We ran r2SCAN+rVV10 on HCl-adsorbed rutile TiO₂(110) (surface density 0.9 HCl nm⁻², no preadsorbed species) (1.15 nm² cell) (remark: from a provisional projection; sensitive to the slab's thickness) and found that its mean H-O ICOHP (added H bonded to 1 O) is -9.23 eV and its mean H-O bond order ICOBI (added H bonded to 1 O) is 0.75.